First-principles data

Crystal; Symmetry; System; Theory; Remark; Result
amorphous In-Ga-Zn-O (In:Ga:Zn = 2:1:1); -; "O atom (neighbours Ga at 1.83 Å (which has 3 O), Zn at 1.93 Å (4 O), Zn at 1.99 Å (5 O); 2.6 Å from the defect) at an O vacancy holding one H (charge -1; as H on metal; the missing O was bonded to 2 In and 1 Ga; nearest metals In at 1.9 Å, Ga at 2.1 Å, In at 2.3 Å, Zn at 2.7 Å and Zn at 3.2 Å)"; r²SCAN; "not checked against measurements; a learned potential made the glass; it may ionize in a larger cell; metals trap two of the electrons, and in HSE06 such forms are almost never as stable as charge +1; without the cell's charged background, about 0.2 eV higher per unit of positive charge; with the core hole its sign may differ"; "initial-state O 1s core-level shift (CLS) from the mean O binding energy in the defect-free film -0.35 eV; initial-state oxygen 1s core-electron binding energy minus that of the same atom without the defect -0.32 eV"
cubic indium phosphide; F-43m, #216; fully relaxed (001)[100] shear deformation; r²SCAN; -; "energy increase ΔE relative to the unsheared crystal at 21% shear strain 160.5 meV per atom; energy increase ΔE relative to the unsheared crystal at 24.5% shear strain 217.6 meV per atom; energy increase ΔE relative to the unsheared crystal at 28% shear strain 283.0 meV per atom; energy increase ΔE relative to the unsheared crystal at 29.8% shear strain 330.0 meV per atom"